elementary step Al(C2H5)2* + TiF4* → Al(C2H5)2F* + TiF3* on Al-terminated Al3Ti(110)
functional: optB88-vdW//rev-vdW-DF2
remark: this method puts whole depositions too far uphill
reaction energy with each species adsorbed separately: 0.55 eV

ligand-exchange pathway from WOCl4 + SiH2Cl2 to WH(O)Cl3 + SiHCl3 in the gas phase
functional: ωB97M-V//ωB97X-D3(BJ)
Eckart-barrier tunneling enhancement factor at the highest saddle point at 100 °C: 1
Eckart-barrier tunneling enhancement factor at the highest saddle point at 200 °C: 1
Eckart-barrier tunneling enhancement factor at the highest saddle point at 300 °C: 1
Eckart-barrier tunneling enhancement factor at the highest saddle point at 400 °C: 1